Calculated properties

According to PBE+SOC, a sheet of MoSeTe (P-3m1) (2 layers thick) has a CBM depth below vacuum of 4.36 eV.
At the PBE+D3(BJ) level, a sheet of SnSSe (P2_1/m) (1 layer thick) shows a CBM depth below vacuum of 5.17 eV.
According to LDA, a sheet of 1T-SnSe2 (P-3m1) (1 layer) has a CBM depth below vacuum of 5.43 eV. As measured, SnSe2 (P-3m1) has an electron affinity of 5.18 eV (n-type).
At the r²SCAN level, the (001) surface plane of CeTh2O6 (Immm) (5.8 Å thick film) shows a CBM depth below vacuum of 2.49 eV.
According to PBEsol, the (110) surface of chalcopyrite AgGaS2 (I-42d) (6.0 Å film) has a CBM depth below vacuum of 4.20 eV.
According to PBEsol, Si substituting for B in a sheet of BN (25% Si) (remark: doubtful) has a CBM depth below vacuum of 3.78 eV.
At the HSE06 level, a (110) film of InP (indium phosphide) (ca. 8 Å thick) shows a CBM depth below vacuum of 3.71 eV.
At the PBE level, the (11-20) surface plane of GaInNAs (P3m1) (7.4 Å thick film) shows a CBM depth below vacuum of 4.38 eV.
At the HSE06@PBE level, the (100) surface plane of GaIn2P3 (I-4m2) (4.0 Å thick film) shows a CBM depth below vacuum of 3.48 eV.
At the LDA level, the (0001) surface of trigonal Te (P3121) (11.9 Å film) shows a CBM depth below vacuum of 5.12 eV. Experimentally, Te (P3121) has an electron affinity of 4.6 eV.
According to PBE, the (100) surface plane of ordered Sn0.5Si0.5O2 (P-42_1m) (4.5 Å thick film) has a CBM depth below vacuum of 5.40 eV.
At the HSE06 level, a (11-20) film of ordered Cd0.5Hg0.5Te (≈9-Å-thick layer, film plane {110} in the underlying cubic frame) shows a CBM depth below vacuum of 3.88 eV.